Relaxed structures from a DFT study of interstitial Ga near the interface of amorphous HfO2 on amorphous In3GaZn2O8

They can include metastable forms and reference structures, such as a clean host or a free molecule. Learned potentials proposed many of the starting structures, and made any amorphous part.

A periodic cell (Ga11Hf40In30O160Zn20, charge +1), relaxed in r2SCAN:
261
Lattice="11 0 0 0 11 0 0 0 26.6804" pbc="T T T"
Ga 2.099 5.892 0.022
O 4.067 5.604 0.289
In 1.605 9.204 0.264
O 4.793 0.037 0.566
O 3.413 8.223 0.697
Ga 0.622 3.828 0.836
In 9.575 1.644 0.86
O 10.417 5.325 0.932
O 0.823 1.984 1.031
Zn 5.09 1.833 1.181
O 0.173 7.864 1.166
O 7.384 9.623 1.431
O 6.871 5.238 1.481
Zn 6.859 7.37 1.465
O 8.756 7.265 1.566
In 9.594 9.295 1.818
In 4.833 9.476 1.932
O 0.778 10.146 2.008
Ga 0.689 6.291 2.22
In 3.732 6.495 2.18
Zn 7.246 0.35 2.307
In 1.88 0.885 2.369
In 8.799 5.218 2.35
O 9.25 0.321 2.462
O 6.524 2.237 2.536
O 1.354 4.344 2.524
O 3.618 2.103 2.561
Zn 5.893 4.029 2.598
O 9.337 3.162 2.732
O 5.379 7.594 2.822
O 3.17 10.27 3.111
O 2.054 7.086 3.244
O 4.514 4.97 3.51
O 5.854 10.622 3.544
Zn 3.022 3.651 3.585
O 10.457 5.977 3.645
In 1.551 9.02 3.742
Zn 4.356 0.75 3.894
O 10.279 9.09 3.928
Zn 7.908 2.416 3.962
O 0.704 1.501 4.128
In 0.03 3.733 4.099
O 7.835 5.578 4.241
In 10.066 0.172 4.481
In 5.791 6.563 4.727
In 9.261 7.38 4.715
O 8.107 0.673 4.945
O 7.296 8.06 4.934
O 1.913 3.747 5.199
In 6.699 9.934 5.363
O 3.572 1.402 5.461
O 7.084 3.07 5.647
O 9.79 3.738 5.708
O 3.891 6.901 5.754
O 1.873 9.053 5.794
Ga 8.057 4.655 5.888
In 1.611 1.6 6.173
In 2.682 5.292 6.404
O 6.289 5.446 6.402
O 4.763 9.744 6.353
O 10.862 0.204 6.451
O 9.894 8.056 6.57
Ga 3.428 8.46 6.622
Ga 4.257 0.451 6.903
Zn 5.517 3.558 6.932
In 7.673 1.442 6.953
Zn 0.35 9.282 6.95
O 7.513 10.376 7.222
O 5.604 1.57 7.425
O 8.793 5.426 7.443
O 1.001 5.655 7.497
O 3.851 4.185 7.63
In 10.557 4.098 7.73
O 2.708 0.444 7.849
Ga 9.133 7.175 7.948
O 0.87 2.417 7.976
O 9.103 2.357 8.09
Zn 6.493 6.034 8.203
O 3.011 8.134 8.431
In 10.422 0.666 8.537
O 6.391 4.056 8.826
O 7.529 7.631 8.755
O 0.546 9.808 8.849
Zn 1.409 6.775 9.036
In 7.058 9.743 9.127
O 10.383 7.078 9.297
Zn 5.449 1.336 9.444
Zn 2.153 2.092 9.399
In 2.659 9.99 9.459
O 4.938 10.419 9.594
O 7.313 1.171 9.722
In 4.401 4.465 9.666
O 9.111 10.07 9.725
In 8.053 3.343 9.79
O 10.041 4.298 9.822
O 5.37 6.407 9.801
O 4.032 2.456 9.94
O 2.699 5.701 10.212
Ga 10.529 8.844 10.272
O 10.479 1.274 10.506
In 3.791 7.407 10.684
O 1.298 7.989 10.729
O 2.317 0.554 10.754
Ga 9.788 5.968 10.805
In 7.011 7.113 11.088
O 6.6 9.132 11.149
O 1.683 3.054 11.201
O 8.003 5.301 11.186
In 8.608 0.584 11.257
O 9.155 7.716 11.355
In 10.643 3.095 11.633
O 3.494 9.199 11.591
Ga 5.118 10.167 11.588
O 8.53 2.714 11.791
Zn 0.778 0.419 11.855
In 3.577 1.972 11.98
O 4.081 4.131 12.075
In 2.066 4.896 12.089
O 10.832 9.731 12.08
O 5.441 0.924 12.241
O 10.89 5.303 12.176
O 5.266 6.87 12.489
In 1.383 8.385 12.795
Zn 8.101 4.264 12.91
O 8.064 10.704 13.017
In 9.142 8.829 13.133
O 10.825 1.53 13.157
Ga 5.006 5.198 13.218
O 2.311 6.54 13.42
O 2.629 1.02 13.604
O 5.191 9.882 13.669
O 6.419 4.183 13.754
O 1.233 3.943 13.939
O 10.701 7.596 13.927
O 7.678 7.678 13.994
Zn 5.82 8.064 14.002
Hf 6.375 0.426 14.201
O 9.271 4.66 14.388
Hf 0.07 5.676 14.376
Zn 3.392 10.393 14.4
Zn 9.799 0.748 14.691
Hf 1.189 2.078 14.686
O 2.247 8.809 14.726
O 5.22 1.964 15.048
O 4.346 5.339 14.972
O 8.102 0.399 15.378
Hf 3.135 6.984 15.365
O 0.515 10.996 15.386
Zn 8.294 6.741 15.512
O 10.428 2.445 15.678
Hf 5.846 3.921 15.712
O 4.877 8.027 15.703
O 1.521 5.879 15.932
O 2.479 2.407 16.227
O 5.848 10.785 16.174
O 7.513 2.809 16.311
O 7.001 5.447 16.348
O 10.014 5.998 16.257
Hf 9.259 3.917 16.389
O 3.153 10.72 16.38
Hf 1.345 9.763 16.655
Hf 4.355 1.266 16.803
O 7.63 7.96 17.019
Hf 7.821 0.927 17.285
O 4.703 3.445 17.324
O 2.517 7.841 17.32
O 10.823 8.3 17.326
Hf 5.829 8.974 17.255
O 0.113 4.118 17.6
O 9.547 10.695 17.618
Hf 0.595 6.411 17.677
Hf 1.979 3.305 17.919
O 8.622 4.638 18.2
O 5.948 1.306 18.27
O 9.197 2.047 18.31
Hf 7.072 6.015 18.32
Hf 9.059 8.828 18.278
O 5.287 7.324 18.374
O 7.272 10.083 18.482
O 1.357 10.623 18.506
O 3.369 1.891 18.672
O 2.177 5.169 18.742
O 4.635 9.801 18.777
O 0.861 2.098 19.079
Hf 3.492 8.079 19.183
Hf 10.473 0.53 19.27
Hf 5.209 3.008 19.384
Hf 10.036 3.649 19.432
O 6.055 4.778 19.404
O 8.331 7.194 19.449
O 10.643 5.843 19.518
O 1.427 7.686 19.733
O 10.102 9.43 19.893
Hf 2.567 0.585 20.063
Hf 6.184 10.973 20.125
O 6.765 2.23 20.482
Hf 1.49 5.738 20.632
O 3.666 6.651 20.599
O 9.863 1.93 20.731
O 8.67 4.455 20.727
O 2.911 9.596 20.734
O 4.516 1.038 20.761
O 0.704 0.117 21.006
O 0.48 3.982 21.046
O 4.235 3.686 21.06
Hf 9.233 6.326 21.119
O 7.913 10.82 21.056
Hf 0.681 9.049 21.174
O 2.275 1.922 21.654
O 5.76 9.583 21.67
Hf 7.453 3.374 21.937
O 0.052 6.954 21.873
Hf 0.326 2.094 22.112
Hf 4.385 5.502 22.112
O 7.917 7.556 22.053
O 6.38 5.092 22.386
O 2.27 5.701 22.515
Hf 7.882 9.523 22.522
Hf 4.075 2.16 22.596
Hf 3.979 9.198 22.622
O 10.023 9.327 22.667
O 1.919 8.613 22.832
O 8.853 5.384 23.057
O 3.882 0.138 23.174
O 6.115 2.264 23.196
O 8.819 2.568 23.236
O 4.786 7.273 23.24
O 4.006 4.054 23.527
O 0.537 0.641 23.725
Hf 1.192 6.93 23.703
O 0.383 3.18 23.848
Hf 7.204 6.506 23.756
O 8.441 10.818 24.155
O 7.088 8.521 24.28
Hf 9.67 4.151 24.49
Hf 10.388 10.145 24.522
Hf 7.432 1.638 24.665
O 3.223 2.029 24.79
O 3.917 9.171 24.752
O 6.035 0.129 24.935
O 10.886 5.873 24.897
O 5.686 5.68 25.041
O 2.684 6.501 25.034
O 0.465 8.426 25.191
Hf 4.017 0.136 25.271
Hf 1.03 1.787 25.407
O 7.945 3.472 25.39
Hf 3.963 4.001 25.487
O 8.315 6.173 25.494
Hf 4.534 7.367 25.482
O 10.56 0.444 26.05
Hf 7.236 9.8 26.013
O 2.16 0.044 26.126
O 9.175 9.04 26.112
O 10.405 3.11 26.17
O 2.035 3.915 26.224
Zn 6.824 4.673 26.339
Hf 9.92 7.073 26.311
O 5.381 2.996 26.362
O 7.816 0.888 26.61
O 5.938 8.244 26.644

A periodic cell (Ga11Hf40In30O160Zn20, charge +3), relaxed in r2SCAN:
261
Lattice="11 0 0 0 11 0 0 0 26.6804" pbc="T T T"
In 1.476 9.547 0
Ga 2.388 6.757 0.14
O 5.869 8.274 0.123
O 3.256 8.377 0.376
O 5.071 10.913 0.504
O 3.587 5.5 0.686
Ga 0.635 3.864 0.797
O 0.751 7.277 0.776
In 9.562 1.615 0.893
O 10.352 5.232 0.895
Zn 5.055 1.749 1.209
O 0.626 2.069 1.244
O 6.911 5.236 1.484
Zn 6.903 7.307 1.504
O 8.932 7.287 1.54
O 7.446 9.592 1.462
In 4.743 9.263 1.827
In 9.517 9.353 1.828
O 0.624 9.921 1.854
In 1.867 0.812 2.198
Zn 7.175 0.262 2.427
O 1.403 4.495 2.441
In 8.82 5.161 2.385
Ga 0.582 6.197 2.352
O 9.207 0.343 2.52
O 6.588 2.15 2.499
O 3.639 1.895 2.61
Zn 6.025 3.947 2.601
In 3.658 5.946 2.705
O 9.348 3.136 2.776
O 5.26 7.349 2.798
O 3.052 10.134 2.908
O 2.024 7.08 3.138
O 5.765 10.391 3.493
O 10.407 5.961 3.718
In 1.459 8.976 3.672
O 4.71 4.585 3.834
Zn 4.22 0.382 3.916
O 10.248 9.062 3.906
Zn 7.934 2.388 3.994
In 0.159 3.565 4.034
O 0.766 1.352 4.11
Zn 3.481 3.047 4.188
O 7.837 5.544 4.247
In 10.029 0.147 4.518
In 5.87 6.54 4.775
In 9.263 7.372 4.782
O 7.317 8.072 4.816
O 8.04 0.619 4.945
O 1.956 3.662 5.217
O 3.588 1.378 5.402
In 6.679 9.899 5.358
O 9.879 3.677 5.644
O 3.842 6.87 5.586
O 7.13 3.062 5.68
O 1.831 9.104 5.682
Ga 8.145 4.615 5.886
In 1.579 1.454 6.215
O 4.704 9.752 6.228
In 2.678 5.274 6.415
O 10.809 0.165 6.462
O 6.372 5.486 6.46
Ga 3.375 8.446 6.489
O 9.886 8.076 6.605
Ga 4.279 0.434 6.927
In 7.656 1.403 6.995
Zn 5.592 3.603 6.971
Zn 0.39 9.251 6.975
O 7.451 10.336 7.22
O 5.586 1.587 7.414
O 8.905 5.403 7.393
O 1.015 5.637 7.498
O 3.904 4.226 7.616
In 10.608 4.053 7.707
O 2.704 0.362 7.801
O 0.886 2.358 7.986
Ga 9.173 7.131 7.977
O 9.116 2.354 8.065
O 2.899 8.127 8.236
Zn 6.424 6.069 8.268
In 10.397 0.642 8.555
O 7.56 7.59 8.776
O 0.54 9.817 8.84
O 6.39 4.089 8.853
Zn 1.493 6.799 9.023
In 7.054 9.703 9.133
O 10.437 7.07 9.312
Zn 2.158 2.025 9.407
Zn 5.45 1.334 9.456
In 2.675 9.853 9.492
O 4.96 10.406 9.563
O 7.324 1.183 9.668
In 4.378 4.486 9.681
O 9.102 10.063 9.71
In 8.068 3.357 9.772
O 10.062 4.287 9.806
O 4.027 2.461 9.917
O 5.32 6.449 9.884
O 2.68 5.706 10.25
Ga 10.541 8.851 10.261
O 10.469 1.256 10.511
O 2.341 0.5 10.722
O 1.367 8.091 10.692
Ga 9.813 5.958 10.798
In 7.044 7.113 11.078
In 3.795 7.256 11.12
In 8.58 0.58 11.24
O 1.691 3.009 11.218
O 8.031 5.296 11.18
O 6.648 9.143 11.17
O 9.181 7.713 11.353
In 10.635 3.081 11.601
O 3.55 9.211 11.608
Ga 5.154 10.169 11.572
Zn 0.799 0.428 11.839
O 8.52 2.706 11.768
In 3.59 1.954 11.959
O 4.099 4.136 12.067
In 2.058 4.85 12.118
O 10.83 9.747 12.075
O 5.466 0.93 12.214
O 10.897 5.287 12.178
O 5.414 6.842 12.576
In 1.38 8.418 12.785
Zn 8.074 4.239 12.891
O 8.087 10.732 13.026
O 10.849 1.554 13.144
In 9.163 8.846 13.124
Ga 5.019 5.165 13.25
O 2.616 6.66 13.196
O 2.642 1.029 13.593
O 5.221 9.902 13.685
O 6.421 4.145 13.784
O 10.745 7.561 13.871
O 1.255 3.99 13.962
O 7.736 7.744 14.068
Zn 5.885 8.106 14.052
Hf 6.384 0.459 14.2
O 9.216 4.638 14.395
Hf 10.986 5.645 14.364
Zn 3.409 10.403 14.382
Zn 9.8 0.776 14.655
Hf 1.201 2.088 14.676
O 2.244 8.827 14.704
O 4.33 5.34 14.982
O 5.205 1.977 15.063
Hf 3.163 7.027 15.323
O 0.52 0.024 15.373
O 8.107 0.453 15.368
Zn 8.27 6.755 15.566
O 10.445 2.475 15.658
Hf 5.831 3.945 15.741
O 4.886 8.052 15.72
O 1.496 5.977 15.832
O 2.484 2.419 16.224
O 9.989 6.001 16.245
O 5.873 10.813 16.193
O 7.491 2.836 16.334
Hf 9.247 3.906 16.398
O 6.946 5.49 16.382
O 3.164 10.723 16.369
Hf 1.344 9.791 16.645
Hf 4.348 1.276 16.804
O 7.621 7.974 17.07
Hf 7.814 0.949 17.273
O 2.51 7.869 17.304
O 10.809 8.324 17.314
Hf 5.832 9.008 17.277
O 4.684 3.482 17.35
O 0.12 4.159 17.582
Hf 0.591 6.435 17.621
O 9.536 10.723 17.609
Hf 1.991 3.341 17.902
O 8.614 4.689 18.193
O 5.944 1.34 18.278
O 9.22 2.101 18.255
Hf 9.061 8.861 18.287
Hf 7.054 6.05 18.355
O 5.27 7.359 18.392
O 7.274 10.124 18.498
O 1.349 10.671 18.489
O 3.365 1.926 18.665
O 2.159 5.226 18.699
O 4.638 9.841 18.794
O 0.873 2.146 19.081
Hf 10.48 0.579 19.236
Hf 3.471 8.116 19.16
Hf 5.199 3.038 19.387
Hf 10.033 3.703 19.408
O 6.047 4.813 19.456
O 10.628 5.91 19.501
O 8.29 7.254 19.521
O 1.411 7.749 19.741
O 10.098 9.488 19.884
Hf 6.176 0.038 20.106
Hf 2.55 0.657 20.058
O 6.777 2.258 20.477
Hf 1.482 5.796 20.593
O 3.617 6.669 20.561
O 4.511 1.099 20.746
O 9.837 1.984 20.697
O 8.656 4.513 20.699
O 2.889 9.664 20.726
O 0.687 0.173 21
O 0.464 4.034 21.015
O 4.214 3.74 21.061
Hf 9.236 6.365 21.123
O 7.897 10.82 21.083
Hf 0.647 9.101 21.172
O 2.263 1.983 21.651
O 5.749 9.633 21.684
Hf 7.474 3.413 21.918
O 0.055 6.968 21.895
Hf 0.308 2.159 22.072
Hf 4.365 5.545 22.081
O 7.933 7.571 22.201
O 6.357 5.112 22.44
O 2.27 5.699 22.492
Hf 7.743 9.551 22.524
Hf 4.058 2.269 22.606
Hf 3.911 9.321 22.553
O 10.002 9.347 22.629
O 1.901 8.634 22.825
O 8.832 5.33 23.034
O 3.88 0.244 23.146
O 4.707 7.369 23.14
O 6.123 2.316 23.174
O 8.834 2.556 23.22
O 4.016 4.162 23.574
O 0.478 0.688 23.731
Hf 1.241 6.913 23.678
O 0.372 3.243 23.802
Hf 7.212 6.439 23.783
O 8.378 10.751 24.144
O 6.751 8.458 24.43
Hf 10.319 10.154 24.447
Hf 9.67 4.174 24.505
Hf 7.47 1.673 24.589
O 3.214 2.109 24.691
O 3.819 9.352 24.689
O 6.043 0.215 24.878
O 10.91 5.886 24.859
O 2.824 6.5 25.049
O 0.453 8.47 25.137
Hf 4.079 0.282 25.238
O 5.614 5.779 25.18
O 7.856 3.507 25.345
Hf 4.712 7.63 25.252
Hf 1.026 1.85 25.374
Hf 3.744 4.152 25.541
O 8.367 6.138 25.463
O 10.815 0.243 26.138
O 10.33 2.954 26.083
O 1.881 3.729 26.144
O 9.13 9.007 26.082
Hf 7.167 9.877 26.088
Hf 9.925 7.062 26.271
Zn 6.674 4.575 26.361
O 2.395 0.411 26.472
O 7.908 0.866 26.521
O 5.135 3.159 26.545

A periodic cell (Ga11Hf40In30O160Zn20, charge +2, net moment 1 μB), relaxed in r2SCAN:
261
Lattice="11 0 0 0 11 0 0 0 26.6804" pbc="T T T"
In 1.744 9.075 0.086
O 3.706 5.647 0.179
O 4.843 0.007 0.548
O 0.973 7.071 0.673
O 3.554 8.229 0.691
In 9.467 1.671 0.838
Ga 0.551 3.735 0.9
O 0.793 1.913 1.013
O 10.412 5.267 1.006
Zn 5.086 1.784 1.264
O 6.943 5.34 1.473
Zn 6.988 7.45 1.506
O 7.359 9.624 1.487
O 9.014 7.342 1.575
In 9.558 9.418 1.805
O 0.702 9.775 1.778
In 4.855 9.463 1.953
In 3.768 6.471 2.107
In 1.781 0.704 2.283
In 8.822 5.194 2.415
Ga 0.68 6.152 2.386
Zn 7.24 0.325 2.493
O 9.258 0.378 2.481
O 3.533 1.983 2.533
O 6.58 2.252 2.522
O 1.412 4.365 2.464
Zn 5.97 4.053 2.576
O 9.374 3.146 2.725
O 5.415 7.56 2.79
O 3.063 10.191 3.055
O 2.088 7.026 3.198
O 4.513 4.929 3.419
Zn 3.071 3.564 3.564
O 5.767 10.598 3.586
O 10.447 5.944 3.744
In 1.516 8.923 3.783
Zn 4.221 0.673 3.913
O 10.283 9.087 3.912
Zn 7.925 2.438 4.003
O 0.708 1.405 4.085
In 0.056 3.604 4.121
O 7.809 5.56 4.236
In 10.039 0.144 4.553
In 5.771 6.552 4.721
In 9.249 7.403 4.768
O 8.059 0.646 4.924
O 7.28 8.064 4.885
O 1.929 3.699 5.155
In 6.662 9.909 5.41
O 3.563 1.37 5.498
O 7.072 3.064 5.669
O 9.766 3.68 5.693
O 3.872 6.878 5.735
O 1.865 9.002 5.821
Ga 8.048 4.65 5.899
In 1.612 1.546 6.206
In 2.665 5.257 6.388
O 6.292 5.455 6.404
O 4.745 9.716 6.389
O 10.864 0.195 6.486
O 9.872 8.102 6.603
Ga 3.425 8.417 6.654
Ga 4.257 0.429 6.95
Zn 5.51 3.552 6.944
In 7.656 1.436 6.976
Zn 0.368 9.272 7
O 7.52 10.369 7.238
O 5.595 1.561 7.449
O 8.824 5.437 7.413
O 0.988 5.639 7.479
O 3.841 4.177 7.627
In 10.549 4.08 7.731
O 2.697 0.417 7.875
O 0.869 2.409 7.986
Ga 9.132 7.175 7.968
O 9.096 2.356 8.1
Zn 6.467 6.045 8.207
O 3.002 8.113 8.459
In 10.403 0.66 8.565
O 6.388 4.064 8.824
O 7.524 7.623 8.767
O 0.547 9.809 8.883
Zn 1.405 6.754 9.032
In 7.058 9.739 9.146
O 10.392 7.074 9.304
Zn 2.142 2.089 9.418
Zn 5.447 1.337 9.472
In 2.654 9.98 9.493
O 4.937 10.416 9.604
O 7.313 1.173 9.731
In 4.391 4.464 9.665
O 9.109 10.071 9.74
In 8.043 3.348 9.802
O 10.033 4.3 9.826
O 5.357 6.407 9.809
O 4.024 2.457 9.947
O 2.687 5.691 10.212
Ga 10.53 8.84 10.29
O 10.473 1.277 10.526
In 3.773 7.403 10.691
O 1.301 7.982 10.746
O 2.317 0.556 10.776
Ga 9.786 5.968 10.811
In 7.002 7.111 11.094
O 1.676 3.054 11.217
O 7.999 5.304 11.193
O 6.602 9.132 11.166
In 8.601 0.589 11.27
O 9.157 7.717 11.356
In 10.635 3.101 11.636
O 3.492 9.2 11.605
Ga 5.115 10.167 11.594
O 8.523 2.718 11.805
Zn 0.772 0.422 11.865
In 3.574 1.978 11.989
O 4.075 4.134 12.084
In 2.061 4.901 12.094
O 10.828 9.736 12.093
O 5.443 0.929 12.242
O 10.883 5.305 12.187
O 5.253 6.877 12.492
In 1.381 8.395 12.806
Zn 8.104 4.274 12.917
O 8.057 10.704 13.027
In 9.136 8.831 13.133
O 10.826 1.539 13.17
Ga 5.002 5.205 13.217
O 2.304 6.547 13.432
O 2.639 1.032 13.623
O 5.191 9.892 13.678
O 6.42 4.201 13.759
O 1.237 3.957 13.95
O 10.698 7.605 13.938
O 7.672 7.673 13.983
Zn 5.819 8.072 13.995
Hf 6.375 0.441 14.19
O 9.264 4.68 14.403
Hf 0.072 5.686 14.379
Zn 3.395 10.4 14.402
Zn 9.804 0.764 14.7
Hf 1.192 2.091 14.682
O 2.244 8.823 14.74
O 4.348 5.35 14.977
O 5.224 1.986 15.051
O 0.522 0.017 15.401
O 8.101 0.432 15.374
Hf 3.138 6.992 15.366
Zn 8.297 6.744 15.499
O 10.434 2.466 15.689
Hf 5.845 3.942 15.709
O 4.878 8.04 15.702
O 1.528 5.884 15.941
O 2.489 2.417 16.227
O 5.854 10.808 16.178
O 7.511 2.834 16.323
O 10.016 6.017 16.269
Hf 9.261 3.932 16.395
O 7.001 5.466 16.355
O 3.166 10.73 16.394
Hf 1.358 9.778 16.651
Hf 4.354 1.29 16.793
O 7.631 7.987 17
Hf 5.832 8.995 17.239
Hf 7.814 0.953 17.275
O 4.703 3.476 17.332
O 2.53 7.851 17.324
O 10.83 8.325 17.319
O 0.114 4.139 17.61
O 9.546 10.726 17.603
Hf 0.598 6.439 17.663
Hf 1.977 3.327 17.904
O 8.62 4.656 18.217
Hf 9.056 8.858 18.246
O 5.936 1.33 18.27
O 9.199 2.074 18.307
Hf 7.064 6.033 18.316
O 5.295 7.337 18.372
O 7.274 10.109 18.471
O 1.357 10.635 18.522
O 3.365 1.925 18.679
O 2.199 5.179 18.747
O 4.653 9.812 18.79
O 0.862 2.124 19.082
Hf 3.515 8.092 19.181
Hf 10.468 0.564 19.25
Hf 5.199 3.033 19.375
Hf 10.032 3.674 19.43
O 6.074 4.791 19.431
O 8.333 7.225 19.427
O 10.652 5.86 19.51
O 1.449 7.702 19.714
O 10.1 9.46 19.873
Hf 2.561 0.621 20.059
Hf 6.174 10.995 20.105
O 6.76 2.231 20.465
Hf 1.501 5.751 20.605
O 3.688 6.68 20.628
O 9.851 1.958 20.728
O 2.915 9.629 20.734
O 4.51 1.069 20.771
O 8.678 4.486 20.762
O 0.698 0.162 21.001
O 7.909 10.834 21.031
O 4.271 3.718 21.099
O 0.482 4.008 21.055
Hf 9.225 6.365 21.084
Hf 0.695 9.098 21.104
O 2.274 1.962 21.662
O 5.754 9.617 21.687
O 0.046 7.019 21.797
Hf 7.425 3.383 21.902
O 7.867 7.556 22.024
Hf 0.319 2.127 22.096
Hf 4.388 5.539 22.153
O 6.4 5.107 22.437
O 2.249 5.753 22.515
Hf 7.891 9.528 22.485
Hf 4.071 2.192 22.591
Hf 3.99 9.236 22.632
O 10.021 9.329 22.643
O 1.905 8.689 22.82
O 8.956 5.497 23.091
O 3.859 0.176 23.195
O 6.105 2.28 23.194
O 8.809 2.624 23.216
O 4.844 7.292 23.271
O 3.997 4.088 23.584
Hf 1.111 7.033 23.58
O 0.541 0.644 23.712
Hf 7.229 6.534 23.763
O 0.358 3.178 23.864
O 8.446 10.838 24.113
O 7.193 8.537 24.283
Hf 9.65 4.168 24.494
Hf 10.369 10.178 24.49
Hf 7.443 1.626 24.619
O 3.946 9.196 24.769
O 6.036 0.129 24.89
O 3.212 2.059 24.888
O 2.625 6.787 24.92
O 0.08 5.809 25.029
O 5.707 5.699 25.134
O 0.366 8.431 25.153
Hf 4.026 0.155 25.289
Hf 0.979 1.778 25.399
O 7.921 3.468 25.375
Hf 3.946 3.965 25.548
O 8.446 6.141 25.483
Hf 4.535 7.369 25.521
O 10.491 0.487 26.009
Hf 7.221 9.818 26.016
O 2.144 0.017 26.12
O 10.36 3.111 26.186
O 1.913 3.947 26.215
Ga 1.752 5.817 26.19
O 9.186 9.063 26.198
Zn 6.838 4.648 26.375
Hf 9.931 7.089 26.351
O 5.354 3.084 26.531
O 7.776 0.876 26.564
O 6.045 8.197 26.606
